Computed values

the gas-phase ion-pair formation e⁻ + ZnCl(iPr-amd) → Zn(iPr-amd)⁺ + Cl⁻ + e⁻ (iPr-amd: N,N'-diisopropylacetamidinato) was studied in ωB97M-V//ωB97X-D3(BJ) (remark: not checked against measurements), where its thermochemical threshold energy at 0 K equals 7.51 eV.